amorphous InGaZnO4 quenched at 270 K/ps, 13 O atoms (those within 4 Å of the defect) at an O vacancy holding one H (charge -1; as H on metal; the missing O was bonded to 1 In, 1 Ga and 2 Zn; nearest metals Zn at 1.8 Å, In at 2.0 Å, Ga at 2.2 Å, Zn at 2.3 Å and In at 3.4 Å) by DFT-r2SCAN (remark: not checked against measurements; a learned potential made the glass; it may ionize in a larger cell; metals trap two of the electrons, and in HSE06 such forms are almost never as stable as charge +1; includes a lasting rearrangement of the glass; without the cell's charged background, about 0.2 eV higher per unit of positive charge) → average O 1s XPS binding-energy shift (initial-state approximation, referenced to the same atoms without the defect) -0.25 eV
amorphous InGaZnO_x (In/Ga/Zn molar ratio 2/3/1), 13 O atoms (those within 4 Å of the defect) at an O vacancy holding one H (charge +1; as H on metal; the missing O was bonded to 2 In, 1 Ga and 1 Zn; nearest metals Ga at 1.8 Å, In at 2.1 Å, Zn at 2.5 Å, In at 2.5 Å and In at 3.6 Å) by DFT-r2SCAN (remark: not checked against measurements; a learned potential made the glass; without the cell's charged background, about 0.2 eV higher per unit of positive charge) → average O 1s XPS binding-energy shift (initial-state approximation, referenced to the same atoms without the defect) 0.17 eV